DFT results

[r²SCAN on HSE06 geometries] gallium nitride, substitutional Li on the Ga site (LiGa), charge 0, spin 1, about Cs symmetry, nucleus: Ga with 4 N at 1.92 to 1.94 Å, 1.94 Å from the atom with the most spin, mean of 3 alike: ⁶⁹Ga quadrupole coupling constant = 11.4 MHz, site spin magnetisation (Voronoi-cell integration) = -0.006 electrons
[r²SCAN on HSE06 geometries] IGZO in P2/m, vacancy–H defect pair (v_Zn–H_i), Ga and Zn ordered in rows, charge 0, spin 1/2, about C1 symmetry, nucleus: Ga with 4 O at 1.82 to 1.88 Å, 2.69 Å from the atom with the most spin (remark: this charge is never the stable one; the sign means little, as η is near 1): ⁶⁹Ga quadrupole coupling constant = -12.3 MHz
[r²SCAN on HSE06 geometries] monoclinic gallium oxide, C–vacancy defect pair (CO–VO), charge +1, spin 1/2, on the O site with 3 Ga at a mean 1.91 Å and the O site with 4 Ga at a mean 2.01 Å, about Cs symmetry, nucleus: Ga with 3 O at 1.87 to 1.89 Å and 1 C at 1.94 Å, 1.94 Å from the atom with the most spin (remark: this charge is never the stable one): ⁶⁹Ga quadrupole coupling constant = -39.5 MHz, site spin magnetisation (Voronoi-cell integration) = 0.015 electrons